Computed values

Q: What does r²SCAN give for Zr$_{2}$GaN (R3m)?
A: The Zr 4d projected DOS at the Fermi level (states/eV per Zr atom) is 0.57, the Ga 4s projected DOS at the Fermi level (states/eV per Ga atom) is 0.014, the Ga 4p projected DOS at the Fermi level (states/eV per Ga atom) is 0.20 and the N 2p projected DOS at the Fermi level (states/eV per N atom) is 0.044.